Computed values

crystal  case  functional  remark  result
SO₂ on bare NiSi(010), Miller indices referred to the Pnma cell with b as the short axis  coverage 0.89 per nm², intact  r2SCAN+rVV10  not checked against measurements; the thin slab distorts; the surface is metastable, as it has a lower form  adsorption energy (negative if bound) -3.43 eV
AlHI₂ adsorbed on the Mo (110) facet  -  rev-vdW-DF2  this method missed its lab check; a bond is so stretched that an adsorbate may be little more than its pieces; some starts fell apart, so it may be short-lived  adsorption energy (negative if bound) -4.20 eV; formation energy (against Al(s), HI(g) and H2(g)) -5.62 eV
OH adsorbed on α-cristobalite SiO2(101) with 4.9 F per nm²  coverage 0.61 per nm², intact  r2SCAN+rVV10  not checked against measurements  adsorption energy (negative if bound) -0.29 eV
BCl₃ on clean amorphous InGaZnO₄  coverage 0.86 per nm², intact  ωB97M-V//r2SCAN+rVV10  not checked against measurements; partly dissociated, with a bond stretched by over 18%; one small patch, and a learned potential made the glass; at best metastable, as a reacted form is lower in r2SCAN+rVV10  adsorption energy (negative if bound) -2.39 eV
SiBr₃I on the Si-terminated (101̄2) surface of TaSi₂  -  r2SCAN+rVV10//rev-vdW-DF2  the same calculation in rev-vdW-DF2 missed its lab check  adsorption energy (negative if bound) -0.56 eV; formation energy (against HBr(g), SiH4(g), HI(g) and H2(g)) -3.58 eV
CH₃CHCHN(CH₃)CH₃(ads) on Al-terminated CuAl₂(001), θ phase  -  RPBE//rev-vdW-DF2  the same calculation in rev-vdW-DF2 missed its lab check  adsorption energy (negative if bound) -0.31 eV; formation energy (against CH4(g), NH3(g) and H2(g)) 5.47 eV
ZnMe2 adsorbed on bare W(110)  coverage 0.88 per nm², intact  r2SCAN+rVV10  this method missed its lab check; at best metastable, as a reacted form is lower in r2SCAN+rVV10  adsorption energy (negative if bound) -1.74 eV
acetic acid adsorbed on hydroxylated wurtzite ZnO(10-10), with 3.0 terminal OH, 3.0 bridging OH and 3.0 H2O per nm²  coverage 0.75 per nm², intact  rev-vdW-DF2//r2SCAN+rVV10  not checked against measurements; at best metastable, as a reacted form is lower in r2SCAN+rVV10  adsorption energy (negative if bound) -0.77 eV
CF₃COOH on the Si(100)-(2×1):H surface, one H on every dimer atom  coverage 0.85 per nm², intact  rev-vdW-DF2//r2SCAN+rVV10  not checked against measurements; at best metastable, as a reacted form is lower in r2SCAN+rVV10  adsorption energy (negative if bound) -0.31 eV
SiCl₄ on AlN(101̄0) with every top Al capped by one NH₂ and every top N capped by one H  coverage 1.08 per nm², intact  HSE06-D3//r2SCAN+rVV10  not checked against measurements  adsorption energy (negative if bound) -1.24 eV
tricarbonyl(2,3-dimethylbutadiene)ruthenium adsorbed on hydroxylated α-Al2O3(0001), with 15.3 bridging OH per nm²  coverage 0.73 per nm², intact  HSE06-D3//r2SCAN+rVV10  not checked against measurements  adsorption energy (negative if bound) -0.85 eV
AlMe2Cl adsorbed on bare θ-TaN(0001), ending in Ta  coverage 1.12 per nm², intact  r2SCAN+rVV10  this method missed its lab check; counts from the monomer, though the vapour can be largely dimers; the surface is metastable, as it has a lower form; at best metastable, as a reacted form is lower in r2SCAN+rVV10  adsorption energy (negative if bound) -2.65 eV
TiCl4 adsorbed on fluorinated anatase TiO2(001), with 4.7 terminal F per nm²  coverage 0.78 per nm², intact  ωB97M-V//r2SCAN+rVV10  not checked against measurements; the real surface's reconstruction is left out  adsorption energy (negative if bound) -1.38 eV
HF adsorbed on bare GaP(110)  coverage 0.80 per nm², intact  r2SCAN+rVV10  this method missed its lab check  adsorption energy (negative if bound) -0.67 eV
MeOH adsorbed on a free monolayer of MoS2  coverage 0.72 per nm², intact  RPBE-D3//r2SCAN+rVV10  not checked against measurements  adsorption energy (negative if bound) -0.22 eV
O₃ adsorbed on the MeCp-precovered Ir(111) surface (1.2 MeCp/nm²)  1.61 nm² cell  optB88-vdW//rev-vdW-DF2  the same calculation in rev-vdW-DF2 missed its lab check on clean surfaces; an adsorbed state may be short-lived; it may split as it lands  adsorption energy (negative if bound) -3.00 eV
ZrCl₄ adsorbed on aminated monoclinic HfO₂ (001) with surface densities of 3.8 bridging NH₂ and 3.8 bridging OH per nm²  coverage 0.95 per nm², intact  HSE06-D3//r2SCAN+rVV10  not checked against measurements; the surface is metastable, as it has a lower form  adsorption energy (negative if bound) -2.65 eV
CF₃ adsorbed on the clean, buckled-dimer Ge(100)-p(2×2) surface  coverage 0.78 per nm², intact  r2SCAN+rVV10  this method missed its lab check  adsorption energy (negative if bound) -2.35 eV
CoCp2 adsorbed on a free monolayer of h-BN  coverage 0.74 per nm², intact  r2SCAN+rVV10  not checked against measurements  adsorption energy (negative if bound) -0.45 eV
adsorbed cyclo[CH₂CH₂CH₂CH₂CH₂CH₂] on the Al-terminated Al₃Ti(110) surface  -  rev-vdW-DF2  this method missed its lab check  adsorption energy (negative if bound) -0.41 eV; formation energy (against CH4(g) and H2(g)) 3.40 eV
C6H6 adsorbed on Si-terminated C54-TiSi2(111) precovered with 17.6 Si per nm²  1.82 nm² cell  RPBE//rev-vdW-DF2  the same calculation in rev-vdW-DF2 missed its lab check on clean surfaces; the layer is metastable  adsorption energy (negative if bound) 0.22 eV
CH₃C(CH₃)O adsorbed on the Co (0001) facet  -  optB88-vdW//rev-vdW-DF2  the same calculation in rev-vdW-DF2 missed its lab check  adsorption energy (negative if bound) -0.93 eV; formation energy (against CH4(g), H2O(g) and H2(g)) 1.88 eV
AlCl₃ on an a-Si₃N₄ slab with 4.3 NH₂ and 4.3 NH per nm²  coverage 0.86 per nm², intact  rev-vdW-DF2//r2SCAN+rVV10  not checked against measurements; one small patch, and a learned potential made the glass; counts from the monomer, though the vapour can be largely dimers; the surface is metastable, as it has a lower form  adsorption energy (negative if bound) -2.34 eV
HF on Rh(111) with 13.9 preadsorbed F atoms per nm²  1.01 nm² cell  optB88-vdW//rev-vdW-DF2  the same calculation in rev-vdW-DF2 missed its lab check on clean surfaces; an adsorbed state may be short-lived  adsorption energy (negative if bound) 0.10 eV; change in adsorption energy from the clean surface (positive if weaker) 0.31 eV